{"compound": "YCo2Ga2 (100)", "space_group": "P4/nmm", "system": "film thickness 4.0 Å", "method": "r2SCAN meta-GGA", "density of states within about 0.2 eV of the Fermi level [states/eV per atom]": 0.852}
{"compound": "IrIn5 (100)", "space_group": "I4/mcm", "system": "film thickness 7.1 Å", "method": "optB88-vdW", "density of states within about 0.2 eV of the Fermi level [states/eV per atom]": 0.490}
{"compound": "Sc4Pd2AgIn (10-10)", "space_group": "R-3m", "system": "film thickness 4.1 Å", "method": "r²SCAN+rVV10", "density of states within about 0.2 eV of the Fermi level [states/eV per atom]": 1.082}
{"compound": "Hf6N5 (110)", "space_group": "C2/m", "system": "film thickness 4.6 Å", "method": "r2SCAN meta-GGA", "density of states within about 0.2 eV of the Fermi level [states/eV per atom]": 0.533}